First-principles data

Formula	Symmetry	Functional	Result
Ga6P3SbAs2	C2	PBE	m$_{h}$* (harmonic average over directions) 0.099 m_e; Voigt–Reuss–Hill shear modulus 42.72 GPa; Hill-averaged Young's modulus 105.0 GPa; maximum zone-centre phonon frequency ω$_{max}$ of the modelled cell 334.6 cm⁻¹; enthalpy of mixing ΔH$_{mix}$ from the P$\bar{4}$m2 end members Ga$_{2}$PSb and Ga$_{2}$PAs 4.316 meV atom⁻¹; VRH Poisson's ratio 0.229
Hf$_{3}$S$_{5}$Se	Cm, no. 8	GLLB-SC	m$_{h}$* (harmonic average over directions) 0.617 m_e